DFT results

r²SCAN+rVV10 run on Mo2CoNiSi2 (R3m), (11-20) surface, 5.8 Å film finished: DOS near E_F (about ±0.2 eV) = 0.838 states/eV per atom
LDA run on Sr4Pt2Au (R-3m), (0001) surface, 8.5 Å film finished: DOS near E_F (about ±0.2 eV) = 0.489 states/eV per atom
r2SCAN run on Pd-Ni-In compound PdNiIn3 (P-3m1), (11-20) slab, t_film = 4.4 Å (remark: doubtful) finished: DOS near E_F (about ±0.2 eV) = 0.507 states/eV per atom
r2SCAN run on zirconium iridium phosphide Zr2IrP (P21/m), (010) slab, t_film = 7.6 Å finished: DOS near E_F (about ±0.2 eV) = 0.660 states/eV per atom
HSE06 run on Mg-Cu compound MgCu5, (110) thin film, approximately 10 Å thick, {311} in cubic notation, with gold replacing the outermost copper finished: DOS near E_F (about ±0.2 eV) = 0.225 states/eV per atom
HISS run on Au-Sn-Bi compound Au3Sn3Bi (R-3), (0001) slab, t_film = 12.1 Å finished: DOS near E_F (about ±0.2 eV) = 0.506 states/eV per atom
r²SCAN+SOC run on Zr-Ru-In compound ZrRuIn (Cmcm), (010) slab, t_film = 11.8 Å finished: DOS near E_F (about ±0.2 eV) = 0.801 states/eV per atom
HISS run on barium silver antimonide BaAg4Sb2 (P42/mnm), (100) slab, t_film = 4.2 Å finished: DOS near E_F (about ±0.2 eV) = 0.199 states/eV per atom
vdW-DF-cx run on Mg-Ni-Au compound Mg4NiAu2 (R-3m), (10-10) slab, t_film = 3.9 Å finished: DOS near E_F (about ±0.2 eV) = 0.446 states/eV per atom
PBEsol+SOC run on iron palladium phosphide FePdP (P4/nmm), (100) slab, t_film = 10.8 Å finished: DOS near E_F (about ±0.2 eV) = 0.831 states/eV per atom, max. atomic spin moment m_s = 2.017 μ_B, maximum absolute local orbital moment = 0.082 μ_B
r2SCAN run on Zr2Nb, (100) film, about 8 Å thick, with V for the outermost Nb finished: DOS near E_F (about ±0.2 eV) = 1.391 states/eV per atom
PBEsol run on Co-Sn compound CoSn, (10-10) thin film, thickness t ≈ 10 Å finished: DOS near E_F (about ±0.2 eV) = 1.119 states/eV per atom
rVV10 run on tungsten tin sulfide WSnS4 (Cm), freestanding sheet, number of layers: 1 finished: DOS near E_F (about ±0.2 eV) = 0.367 states/eV per atom
PBEsol run on titanium cobalt selenide Ti6CoSe2 (P-62m), (10-10) slab, t_film = 17.8 Å finished: DOS near E_F (about ±0.2 eV) = 0.853 states/eV per atom, spin polarization near the Fermi level = 5.10 %, max. atomic spin moment m_s = 0.465 μ_B
r²SCAN+SOC run on BaPd2Au (R-3m), (10-10) surface, 6.7 Å film finished: DOS near E_F (about ±0.2 eV) = 0.387 states/eV per atom
HSE06 run on Co-Ni compound CoNi5 (P-6m2), (11-20) slab, t_film = 4.9 Å (remark: doubtful: the run may have ended in a false, metastable or unconverged electronic or spin state) finished: DOS near E_F (about ±0.2 eV) = 0.245 states/eV per atom, spin polarization near the Fermi level = -0.19 %, max. atomic spin moment m_s = 2.173 μ_B